| compound | space group | method | theoretical band gap [eV] |
|---|---|---|---|
| Nb₅Au | P1̄ | GGA-PBEsol | 0.00 |
| PtFeO₂ | R3̄m | r2SCAN-L | 0.00 |
| Zr₂CoNi₂PdGe₃ | Amm2 | HSE06 | 0.00 |
| Al₅Si | P6̄2m | GGA-PBEsol | 0.00 |